(101) surface of α-cristobalite SiO2 with a single-silanol density of 4.9 nm⁻², etch step (*O)3SnF + H2O(g) → (*O)2SnF(OH)···*OH (H2O adding across the Sn-O back bond; Sn in place of the reacting Si atom), 1.63 nm² surface cell
functional: transition-state theory on rev-vdW-DF2//r2SCAN+rVV10
remark: r2SCAN+rVV10 missed its lab check on barriers
base-10 logarithm of the reaction rate in s⁻¹ per unoccupied site, starting from the gaseous reactant at 1 Torr and 250 °C: 4.4
base-10 logarithm of the reaction rate in s⁻¹ per unoccupied site, starting from the gaseous reactant at 1 Torr and 600 °C: 3.5
log10 of the forward rate constant (s⁻¹) at 25 °C, starting from the adsorbed reactant: 4.6
log10 of the forward rate constant (s⁻¹) at 250 °C, starting from the adsorbed reactant: 8.3
log10 of the forward rate constant (s⁻¹) at 600 °C, starting from the adsorbed reactant: 10.2

O interstitial in low-density amorphous InGaZnO4 (4.75 g/cm³), site mean
functional: HSE06 (relaxed in HSE06)
remark: a learned potential made the glass; not checked against measurements, and a related check on crystals missed; the RPA puts such levels lower in energy
(0/-2) defect level below the bottom of the conduction band: 1.14 eV

clean Cu(111), reaction [C4H9S]* + Ru(tmm)(CO)3 → [C4H9S]Ru(tmm)(CO)2* + CO (Ru(tmm)(CO)3 = tricarbonyl(trimethylenemethane)ruthenium) at a full inhibitor layer of butanethiol (bound by BuSH → C4H9S* + ½ H2; 6.1 per nm²), less one molecule per cell,, 1.48 nm² supercell
functional: optB88-vdW//r2SCAN+rVV10
remark: not checked against measurements; a higher saddle may lie on the way; from a constrained structure, not a true saddle
TS energy relative to separated reactants: 2.20 eV
activation barrier relative to the adsorbed state: 2.96 eV

an O vacancy in a stack of monoclinic HfO2(010) between Mo(110) electrodes, 8.7 Å from the electrode's outer plane at interface 1, in the monoclinic HfO2, at a site bonded to 3 Hf, 9.4×10¹³ per cm²
functional: LAK
remark: one site in one model; not checked against measurements
E_f(EF,electrode) relative to molecular O2: 6.79 eV
ΔE(O at this site → O interstitial inside the metal electrode), negative if downhill: 6.18 eV
segregation energy of this site's O to the nearer interface (negative = segregation favored): 2.15 eV

gas-phase reaction BH2(NiPr2) → BH3 + iPrN=CMe2
functional: PBE0-D3(BJ)
absolute wavenumber of the transition state's imaginary normal mode: 212 1/cm
internuclear distance of the partially broken C-H bond in the activated complex: 2.101 Å
internuclear distance of the partially broken B-N bond in the activated complex: 1.704 Å
transition-state B-H bond length (bond being formed): 1.232 Å

the reaction Rh(acac)(CO)2* + O* → Rh(CO)2* + CH3C(O)2CHC(CH3)O* on Rh(111) precovered with 7.6 O per nm², 1.57 nm² cell, acac: acetylacetonate
functional: optB88-vdW//rev-vdW-DF2
remark: the same calculation in rev-vdW-DF2 missed its lab check on clean surfaces' barriers; the layer rearranges into a higher form than its reference, and a lower one may exist; the search may have missed a lower arrangement of the layer; the barrier may be too low, as DFT didn't follow the whole path; DFT didn't follow the whole path
Ea relative to separately adsorbed reactants: 2.08 eV

model 3 of the SiO2/Si(001) interface, Si atom (bonded to 1 H at 1.59 Å and 3 Si at 2.33 to 2.34 Å; bonded to the added H; 8.6 Å into the Si from the interface) at interstitial H (charge +1; 8.3 Å into the Si from the interface) in a stack
functional: HSE06 ΔSCF
remark: atoms' shifts narrowly missed their lab check; one small model of the interface; the frozen core made Si's shifts 12% too large in test molecules
binding-energy shift of the Si 2p photoemission line from its mean position in the defect-free Si interior: 1.14 eV

N DB (two Si backbonds) + F near the Si4O5N2/Si(001) interface, at a depth of 3.7 Å in amorphous Si4O5N2 from interface 2
functional: HSE06
remark: one site in one model; shallow levels aren't counted; a lower structure may be missing
most stable charge state over the full Si bandgap: 0.00 e